Calculated properties

| crystal | space group | functional | Im ε_inter at ħω = 3 eV | Im ε_inter at ħω = 5 eV |
|---|---|---|---|---|
| Nb2CuGa3 | P63/mmc | r2SCAN meta-GGA | 16 | 16 |